Calculated properties

compound & space group & functional & effective hole mass in the layer plane [m₀] & DOS effective mass m*_DOS (holes) [m₀] & N_V (300 K) [cm⁻³] & energy separation to the next valence band of the same spin [eV] & depth of the opposite-spin valence-band top below the VBM [eV] \\
\hline
PbMn5Cl12 & C2/m & r²SCAN+U+rVV10 & 4.8 & 6.8 & 4.4e+20 & 0.00 & 0.12 \\
ScCrO2Cl2 & Pmm2 & r²SCAN+U+rVV10 & 0.91 & 2.2 & 8e+19 & 0.72 & 1.16 \\
francisite-type BiCu3O2(SeO3)2Br & - & r²SCAN+rVV10 & 1.7 & 1.9 & 6.6e+19 & 0.00 & 0.10 \\
VSeCl & C2/m, monoclinic & r²SCAN+rVV10 & 4.7 & 4.1 & 2e+20 & 0.21 & 0.96 \\